tetragonal potassium copper fluoride (I4/mcm, #140) | B3LYP (remark: the highest polar mode's) | ωTO(Γ) 482 cm^-1
rubidium cobalt fluoride (RbCoF3) (Pm-3m, #221) | LDA (remark: the highest polar mode's) | ωTO(Γ) 429 cm^-1